r2SCAN predicts that a neutral missing O atom (site 3 of 4) in HfW2TiO8 (space group Cmm2, #35) (vs. pure elements, 24 atoms/cell) has a formation energy of 5.86 eV.
MACE-MPA-0+D3(BJ) (machine-learned potential) gives a neutral missing Se atom (site 2 of 4) in SnPt3S4Se4 (space group P3m1, #156) (vs. pure elements, 36 atoms/cell) a formation energy of 2.04 eV.
revTPSS gives a neutral Al-on-P antisite (site 1 of 3) in Ga6Al2P3As5 (space group Pm, #6) (vs. pure elements, 32 atoms/cell) (remark: doubtful: it includes the strain energy of another functional's geometry) a formation energy of 2.68 eV.
r²SCAN+SOC predicts that a neutral missing Te atom (site 3 of 3) in Ti2Mo2S5Te3 (space group P3m1, #156) (vs. pure elements, 36 atoms/cell) (remark: doubtful: it includes the strain energy of another functional's geometry) has a formation energy of 2.17 eV.
MACE-MPA-0+D3(BJ) (machine-learned potential) predicts that a neutral missing Sn atom (next to 6 Se) in TiSnSSe3 (space group P3m1, #156) (vs. pure elements, 36 atoms/cell) has a formation energy of 3.73 eV.
r²SCAN+SOC gives a neutral missing W atom (next to 1 Ge and 9 Si) in VW4Ge2Si8 (space group Fmm2, #42) (vs. pure elements, 45 atoms/cell) (remark: doubtful: it includes the strain energy of another functional's geometry) a formation energy of 3.34 eV.
r2SCAN gives a neutral Sr vacancy in Ba2SrNBi (space group P4/mmm) (30-atom cell, from the pure elements) (remark: doubtful) a formation energy of 2.23 eV.
rVV10 predicts that a neutral missing S atom (site 5 of 5) in Ti3S5Te (space group P3m1, #156) (vs. pure elements, 36 atoms/cell) has a formation energy of 2.86 eV.
HSE06 gives a neutral missing Se atom (next to 6 Zr) in ZrTiCSe (space group P-6m2, #187) (vs. pure elements, 32 atoms/cell) (remark: doubtful: it includes the strain energy of another functional's geometry) a formation energy of 3.79 eV.
r²SCAN+rVV10 predicts that a neutral missing Mn atom in MnNi2Al4 (space group R-3m, #166) (vs. pure elements, 28 atoms/cell) has a formation energy of 0.52 eV.
HSE06 predicts that a neutral missing In atom in In2TeS4 (space group I4/m, #87) (vs. pure elements, 28 atoms/cell) (remark: doubtful: it includes the strain energy of another functional's geometry) has a formation energy of 4.25 eV.
LDA gives a neutral Tl vacancy (9-fold site) in Tl3FeCl5 (space group Fmmm) (36-atom cell, from the pure elements) (remark: doubtful: it includes the strain energy of another functional's geometry) a formation energy of 0.91 eV.
r²SCAN+D3(BJ) gives a neutral Zn-on-Si antisite in Y3PdZn3Si2 (space group P31m, #157) (vs. pure elements, 27 atoms/cell) a formation energy of 1.14 eV.
PBEsol predicts that a neutral missing Rh atom (5-fold site) in Ca2Rh3PtSn4 (space group P-4m2, #115) (vs. pure elements, 30 atoms/cell) has a formation energy of 0.94 eV.
HSE06 gives a neutral missing B atom in Y5BSe4 (space group I4/m, #87) (vs. pure elements, 40 atoms/cell) (remark: doubtful: it includes the strain energy of another functional's geometry) a formation energy of 1.57 eV.
LDA predicts that a neutral S vacancy in Pt3S4Te2 (space group C2/m) (27-atom cell, from the pure elements) (remark: doubtful: it includes the strain energy of another functional's geometry) has a formation energy of 2.19 eV.
LDA gives a neutral Mn-on-Te antisite in MnTe2S6 (space group C2/m, #12) (vs. pure elements, 27 atoms/cell) (remark: doubtful: it includes the strain energy of another functional's geometry) a formation energy of -1.48 eV.
PBEsol predicts that a neutral Nb-on-Sc antisite in Ba3Sc2NbO9 (space group P-3m1, #164) (vs. pure elements, 30 atoms/cell) has a formation energy of -2.94 eV.
HSE06 gives a neutral missing Hf atom (site 2 of 3) in Hf5NbRu6 (space group Immm, #71) (vs. pure elements, 24 atoms/cell) (remark: doubtful: it includes the strain energy of another functional's geometry) a formation energy of 3.58 eV.
MACE-MPA-0 (machine-learned potential) predicts that a neutral Al-on-vanadium antisite in Ti5VAlC3 (space group R3m, #160) (vs. pure elements, 40 atoms/cell) has a formation energy of -2.08 eV.
PBEsol predicts that a neutral missing Te atom in Th3P4-type La3Te4 (tellurium-rich, 28 atoms/cell) has a formation energy of 3.10 eV.
r2SCAN predicts that a neutral missing Ta atom (next to 2 As and 4 P) in Ta2Nb4As3P3 (space group Cm, #8) (vs. pure elements, 36 atoms/cell) has a formation energy of 3.82 eV.
r2SCAN predicts that a neutral missing Te atom in SrAg2Te2 (space group P-3m1, #164) (vs. pure elements, 45 atoms/cell) has a formation energy of 2.61 eV.
HSE06 gives a neutral Si-on-Au antisite in SrAuSi (space group P6_3/mmc, #194) (vs. pure elements, 24 atoms/cell) (remark: doubtful: it includes the strain energy of another functional's geometry) a formation energy of -0.31 eV.
SevenNet-l3i5 (machine-learned potential) gives a neutral F vacancy in K3NaP2O6F2 (space group P-3m1) (42-atom cell, from the pure elements) a formation energy of 4.93 eV.
HSE06 predicts that a neutral Li interstitial in SnGeSiO6 (space group P312, #149) (vs. pure elements, 27 atoms/cell) (remark: doubtful: it includes the strain energy of another functional's geometry) has a formation energy of 0.28 eV.
r²SCAN+SOC predicts that a neutral C interstitial in Sc14HfTi (space group Amm2, #38) (vs. pure elements, 32 atoms/cell) (remark: doubtful: it includes the strain energy of another functional's geometry) has a formation energy of -1.55 eV.
SCAN+rVV10 gives a neutral Sc-on-Ni antisite (site 2 of 4) in Sc3Ni8Sn (space group Cm, #8) (vs. pure elements, 36 atoms/cell) (remark: doubtful: it includes the strain energy of another functional's geometry) a formation energy of 1.12 eV.
SevenNet-0+D3(BJ) (machine-learned potential) predicts that a neutral missing Ga atom (site 1 of 3) in In5Ga3Se8 (space group Pm, #6) (vs. pure elements, 32 atoms/cell) has a formation energy of 1.53 eV.
PBEsol predicts that a neutral missing Cl atom in RbScGeCl6 (space group P312, #149) (vs. pure elements, 27 atoms/cell) has a formation energy of 3.34 eV.
vdW-DF-C09 gives a neutral missing Pd atom (11-fold site) in Pd5AuIn3 (space group P6_3/mcm, #193) (vs. pure elements, 36 atoms/cell) (remark: doubtful: it includes the strain energy of another functional's geometry) a formation energy of 0.73 eV.
PET-MAD-S 1.6 (machine-learned potential) predicts that a neutral missing In atom in Au9CuIn2 (space group P4/mmm, #123) (vs. pure elements, 24 atoms/cell) has a formation energy of 0.76 eV.